Simulation summary

Pb4GeS4Se (R3m), on the lattice of Pb4SnS4Se by r2SCAN (remark: without LO-TO splitting) => top zone-centre optical mode 232 cm^-1
Pt2Au3 (R-3m), +2% biaxial strain in the (0001) plane, other dimensions held by r2SCAN+rVV10 => density of states N(E) averaged over approximately EF ± 0.2 eV 0.464 states/eV per atom
Sn₃CuLa (I4mm, tetragonal) by r2SCAN => product of resistivity and electron mean free path along the c direction 42.96 10⁻¹⁶ Ω m²
BiGa2Al3As6 (P3m1) by HSE06 => me* 0.64 mₑ
InTlCs₂I₄ (P2/m, monoclinic) by r2SCAN (remark: doubtful) => harmonic mean of the directional hole effective masses 1.372 mₑ
SnCoLi₂O₄ (P2/m, monoclinic) by PBEsol => ΔHf -1.57 eV atom⁻¹
Ga₃InS₄Te₂ (P1, triclinic) by PBEsol => volume per atom 26.1 A^3/atom
Cd₃Mg₃Se₂Te₄ (P3m1, trigonal), ε_biax = +1% in the (0001) plane by PBEsol => volume per atom 31.7 A^3/atom
HfScN (P3m1, trigonal) by r2SCAN-L => volume per atom 15.7 A^3/atom
Zr₃In (I4/mmm, tetragonal) by HISS => computed band gap Eg 0.00 eV
Rh₂LaB₂O (I4/mmm, tetragonal) by PBEsol => ΔHf -1.25 eV atom⁻¹
BiInCdMg (Pmmm, orthorhombic) by r2SCAN => unit-cell edge length a 4.343 Å, lattice constant b 4.438 Å, unit cell dimension c 5.280 Å, density ρ 7.515 g cm⁻³, mean NN distance 3.105 Å, shortest Cd–neighbor distance in the first coordination shell 3.105 Å